First-principles data

the (110) CsCl-type OsTi surface was studied in PET-MAD, on structures that it relaxed and DFT didn't (remark: on (110), nearest to Os), where its barrier to splitting adsorbed N2 by a learned potential, which relaxed the structures equals 0.93 eV and its transition-state energy for splitting N2 by a learned potential, which relaxed the structures equals -0.59 eV.